Calculated properties

[DFT (r2SCAN)] missing O atom near the interface of amorphous La2O3 with amorphous SiO2, 4.4 Å deep in the a-SiO2 layer measured from interface 1, bonded to 2 Si (remark: one site in one model; shallow levels aren't counted; includes a wider rearrangement of the stack): q(EF = E_VBM), a-La2O3 = 2 e, stable charge state with the Fermi level at the conduction band minimum of a-La2O3 = 0.00 e